Calculated properties

At the HSE06 level, C on O's site next to Ge on Zr's site in monoclinic ZrO2 [P21/c] (charge +1, spin 1/2, on the O site with 4 Zr at a mean 2.21 Å, about C1 symmetry, nucleus: Zr with 7 O at 2.01 to 2.43 Å, 3.39 Å from the atom with the most spin) (remark: this charge is never the stable one; the isotropic part is numerically unsure by about 3 MHz; the isotropic part lacks core polarization) shows an isotropic hyperfine parameter a for zirconium-91 of -5.83 MHz.